Computed values

Sr3P2 in I-42d by r²SCAN+rVV10 -> average volume per atom 30 Å³ per atom
LaMnN2 in Pmmn by hybrid DFT (HSE06) -> computed electronic band gap 1.1 eV
Mg2InPN4 in Pmn21, no. 31 by DFT (r2SCAN) -> lattice thermal conductivity along the most conductive direction at 300 K (BTE, r2SCAN) 33.71 W/m-K
chalcopyrite lithium gallium telluride in I-42d, no. 122 by r²SCANh -> average volume per atom 30 Å³ per atom
CaMgF4 in Cmc21, no. 36 by r²SCAN+rVV10 -> static εr 11
Ca2AlGe3 in Pnma, no. 62 by r²SCAN, with independent particles -> k (film, λ = 193 nm) 2.12, thin-film refractive index (n) at λ = 193 nm 1.13
Sr4Al6O13 in I-43m, no. 217 by hybrid DFT (HSE06) -> computed electronic band gap 4.9 eV
Ac6OsO12 in R-3, no. 148 by DFT (r2SCAN) -> computed minimum direct energy gap 0.42 eV
pyrite-type zinc diselenide, bands: hse06, direction: fastest, kelvin: 300, field: 100, length: 50, deformation: 0.5 by ensemble Monte Carlo (on r²SCAN's valleys corrected by HSE06, with an input set by hand) (remark: with an input chosen by hand, with couplings borrowed from higher states) -> peak drift velocity vp of electrons 0.54 10⁷ cm/s, field E at which electron vd reaches 90% of v_max 82 kV/cm, drop in electron drift velocity from its peak to its value at twice the peak field 10 %, electron drift velocity at 100 kV/cm 0.52 10⁷ cm/s, average carrier energy for electrons under a 100 kV/cm applied field 0.097 eV, electron v_avg from x = 0 to 50 nm under an applied field of 100 kV/cm 0.53 10⁷ cm/s
ilmenite-type zinc metatitanate in R-3, no. 148, gap: HSE06, wavelength: 589, thickness: 500 by r²SCAN with independent particles and HSE06's gap -> difference in optical absorption threshold between polarizations 0.07 eV, optical absorption coefficient α at 589 nm 0.00 per μm, theoretical maximum solar cell efficiency for a film 500 nm thick 0.0 %, high-frequency dielectric constant ε∞ in the independent-particle approximation 4.78, Abbe number Vd 26.8
MnP-type platinum monogermanide(101) surface by r²SCAN+rVV10 -> E_vac − EF 5.1 eV
SrZnAsF(101) surface in P4/nmm, no. 129 by r²SCAN+rVV10 -> surface energy γ 0.8 J/m^2
CaTi2SnO6 in Pmc21, no. 26, temperature: 300 by Boltzmann equation in r²SCAN -> κl,avg (300 K, phonon BTE, r2SCAN) 2.65 W/m-K, r2SCAN phonon thermal conductivity κph in the direction of poorest heat conduction at 300 K 2.38 W/m-K, maximum-to-minimum directional phonon thermal conductivity ratio at 300 K from the r²SCAN functional 1.33, mean phonon Γ/ω (r2SCAN, 300 K) 3.9 %, proportion of κL due to wave-like phonon tunnelling at 300 K (Boltzmann equation, r2SCAN) 27.37 %
gadolinium fluorosulfide in P4/nmm, no. 129 by DFT (r2SCAN) -> bulk modulus K 111 GPa
Sc3Mg2Tc in Cmmm by DFT (r2SCAN) -> average volume per atom 21 Å³ per atom
CdGaSbS in Pmn21, no. 31, temperature: 300, mass of: S, mass: 79.0 by Boltzmann equation in r²SCAN+rVV10, with S's mass set to 79 -> average lattice thermal conductivity at 300 K (BTE, r2SCAN) with the atomic mass of one element changed 7.85 W/m-K, r2SCAN Boltzmann-transport lattice thermal conductivity κl along the best-conducting direction at 300 K after mass substitution on one element 9.01 W/m-K, κ_lat along the lowest-conductivity axis (T = 300 K, BTE, r²SCAN, mass of one atomic species changed) 6.64 W/m-K, ratio of κph along the most conductive direction to that along the least conductive at 300 K with one element assigned a different mass (Boltzmann transport, r²SCAN meta-GGA) 1.36, direction-averaged κL at 300 K without isotope scattering (r2SCAN phonon BTE, modified atomic mass for one element) 7.94 W/m-K, average frequency-normalised phonon broadening at 300 K from Boltzmann transport in r2SCAN with a modified mass for one element 1.34 %